Calculations on BaAgCl6 (#166) with PET-MAD-S 1.6 (machine-learned potential) yield a formation energy of -1.2 eV/atom.